Task: estimate the rSCAN result for a trigonal HgSSeZn(11-20) slab (P3m1) (film thickness 6.1 Å) (remark: doubtful: it includes the strain energy of another functional's geometry).
Answer: specific surface energy 0.27 J m-2

Q: What does rSCAN give for a tetragonal Ba3In2O6(101) slab (I4/mmm) (film thickness 12.3 Å) (remark: doubtful: it includes the strain energy of another functional's geometry)?
A: The specific surface energy is 0.75 J m-2.

Q: What does GGA-PBEsol give for an α-quartz GeO2(0001) slab (P3_121) (film thickness 13.3 Å)?
A: The specific surface energy is 0.66 J m-2.

Q: What does GGA-PBEsol give for a rhombohedral AsK4PZn(11-20) slab (R3m) (film thickness 8.5 Å)?
A: The specific surface energy is 0.33 J m-2.

Q: What does GGA-PBE give for a hexagonal HfZr3(0001) slab (P6_3/mmc) (film thickness 7.6 Å)?
A: The specific surface energy is 1.77 J m-2.

Q: What does SevenNet-l3i5 (machine-learned potential) give for a wurtzite CdTe(10-10) slab (P6_3mc) (film thickness 16.2 Å)?
A: The specific surface energy is 0.17 J m-2.

Q: What does GGA-PBE give for a trigonal As2Ga2InSb(11-20) slab (P3m1) (film thickness 6.4 Å)?
A: The specific surface energy is 0.47 J m-2.

Q: What does GGA-PBEsol give for a L10 FeNi(110) slab (P4/mmm) (film thickness 3.5 Å)?
A: The specific surface energy is 2.68 J m-2.

Task: estimate the r²SCAN result for the (10-10) surface of hcp Ru (P63/mmc) (11.6 Å film).
Answer: specific surface energy 3.22 J m-2

Task: estimate the PW91 result for the (10-10) surface of In5AlN6 (P31m) (5.2 Å film) (remark: doubtful: it includes the strain energy of another functional's geometry).
Answer: specific surface energy 1.48 J m-2

Q: What does r²SCAN give for the (010) surface of MnCoSi (Pnma) (3.5 Å film) (remark: doubtful: it includes the strain energy of another functional's geometry)?
A: The specific surface energy is 2.05 J m-2.

Task: estimate the GGA-PBEsol result for the (10-10) surface of LiC6 (P6/mmm) (3.7 Å film).
Answer: specific surface energy 3.85 J m-2